Computed values

Formula; Symmetry; System; Method; Remark; Result
Zr4Al3; P6/mmm, hexagonal; atomic site-swapping disorder, long-range atomic order 0.75, ordered limit 1, random limit 0; GGA-PBEsol; -; "r.m.s. atomic displacement √⟨u²⟩ relative to the lattice sites 0.15 angstrom; maximum principal strain relative to the perfect crystal at equal volume, in any cell, ±2 percentage points 0.7 %"
AlH(CH3) adsorbed on Al-terminated θ-CuAl2(001) precovered with 2.2 Me-amd per nm²; -; 1.83 nm² cell, Me-amd: N,N'-dimethylacetamidinate; r²SCAN+rVV10//rev-vdW-DF2; "the same calculation in rev-vdW-DF2 missed its lab check on clean surfaces; the layer has a lower arrangement that the search missed; the clean surface's cell may differ in width"; adsorption energy relative to that on the clean surface (positive = destabilized) -0.14 eV
aqueous cleavage of the Si-N bond of SiCl(OH)2-NHSiH3 (a cluster model of nitride with leftover Cl) by H2F3⁻; -; 3 added explicit waters, c(etchant) = 1 mol/L, along the associative path; ωB97M-V/SMD//B3LYP-D4; "this method missed its lab check; ωB97M-V's Si-N barriers are far below those from measured etch rates"; "largest free energy barrier at 25 °C measured from the reactants or any preceding minimum 33.5 kJ/mol; common logarithm of the transition-state theory (TST) rate per bond per second in 1 molar etchant at 25 °C 6.9; log10 of the dilute-limit bimolecular TST rate constant per bond in M⁻¹ s⁻¹ at 25 °C 6.9"
I loss from NbI5* to give NbI4* and I* on the Si-terminated (10-12) facet of NbSi2 already carrying 9.8 H adatoms per nm²; -; slab area 1.53 × 10⁻¹⁴ cm² per cell; RPBE//rev-vdW-DF2; "the surface itself rearranges; the layer rearranges into a higher form than its reference, and a lower one may exist; any barrier to entering the layer is left out"; TS energy vs. gas-phase reactant 0.11 eV
amorphous HfO2 with 6.7 OH per nm²; -; band of the O-H stretch of hydrogen-bonded OH bonded to two Hf (one mode per cell) at the reacting site before the step O-H* + SiMe3(NMe2) → O-SiMe3* + HNMe2, 1.2 nm² cell; GGA-PBEsol; "such values missed their lab check in r2SCAN+rVV10; one small patch, and a learned potential made the glass"; harmonic frequency 3332 cm^-1
amorphous mixed oxide of indium, gallium and zinc in the atomic proportions 1:3:6; -; "O atom (bonded to 4 Zn; 3.11 Å from the defect) at an O vacancy (charge 0; the missing O was bonded to 1 In, 1 Ga and 2 Zn; nearest metals Zn at 1.6 Å, Zn at 1.7 Å, In at 2.2 Å, Ga at 2.4 Å and Zn at 2.8 Å)"; r²SCAN; "not checked against measurements; a learned potential made the glass; with the core hole its sign may differ"; "O 1s BE shift (initial state only) vs. mean O BE of the defect-free film 0.08 eV; initial-state contribution to the O 1s binding energy shift, referenced to the same atom with no defect present -0.19 eV"
bare GaSb(110); -; "etch step *SbH + HF(g) → F (on 1 Ga) + *SbH-H (HF splitting its H-F bond; once the site has reacted with 1 HF), 1.58 nm² cell"; r²SCAN+rVV10; not checked against measurements; "ΔE‡ relative to the adsorbed reactants 1.05 eV; transition-state energy relative to the separated reactants 0.33 eV; activation energy of the reverse reaction 0.42 eV"
the reaction Ni(CH2CHCH2)2* → Ni(CH2CHCH2)* + CH2CHCH2* on Ni/Si-terminated NiSi(111) precovered with 2.6 Si per nm²; -; 1.16 nm² cell; rev-vdW-DF2; this method missed its lab check on clean surfaces' barriers; "reaction barrier measured from the adsorbed reactant 0.33 eV; TS energy vs. gas-phase reactant -1.45 eV; ΔE_TS relative to the clean surface (gas-phase reference for both) 1.15 eV"
AlH2Cl···SiH3Cl product complex formed by gas-phase ligand exchange between AlHCl2 and SiH4; -; spin multiplicity 1; r²SCAN-D4//ωB97X-D3(BJ); not checked against measurements; H − H(separated reactants) at 298 K 37.4 kJ/mol
fluorinated wurtzite ZnO(10-10), with 11.9 F per nm²; -; ligand transfer F* + ZrCl4 → Cl* + ZrFCl3, which hands Cl to a top Zn atom (originally bonded to 4 F and 1 O), 1.34 nm² cell; transition-state theory on HSE06-D3(BJ)//r²SCAN+rVV10; "r2SCAN+rVV10 missed its lab check on barriers; a higher saddle may lie on the way; other bonds change too; the products lie above the transition state; the surface is metastable, as it has a lower form"; "base-10 logarithm of the forward rate constant in s⁻¹ at 150 °C, with the adsorbed state as the initial state 9.3; base-10 logarithm of the forward rate constant in s⁻¹ at 250 °C, with the adsorbed state as the initial state 10.1; base-10 logarithm of the forward rate constant in s⁻¹ at 350 °C, with the adsorbed state as the initial state 10.6"
amorphous oxide of In and Zn in the atomic ratio 5:1; -; "O atom (bonded to 4 In; 3.18 Å from the defect) at an O vacancy (charge +2; the missing O was bonded to 1 In and 2 Zn; nearest metals In at 2.2 Å, Zn at 2.3 Å, Zn at 2.5 Å, In at 3.2 Å and In at 3.7 Å)"; HSE06 on r²SCAN geometries; "such values missed their lab check; a learned potential made the glass"; ¹⁷O QCC (C_Q) -2.37 MHz
substitutional Zr at the Ru site 2.1 Å below the Al/Ru-terminated RuAl(110) surface; -; -; rev-vdW-DF2; -; "height h of Zr above the top atoms of the bare surface -1.81 angstrom; shift of Zr from its lattice site 0.30 angstrom; nearest-neighbor Zr–Ru distance 2.59 angstrom; nearest-neighbor Zr–Al distance 2.76 angstrom; AIM atomic charge q_Zr 1.18 e; maximum relaxation distance of any host atom 0.52 angstrom"